Computed values

At the r²SCAN+rVV10 level, wurtzite-kesterite Ag2ZnSiS4 shows an energy of formation of -0.60 eV/atom.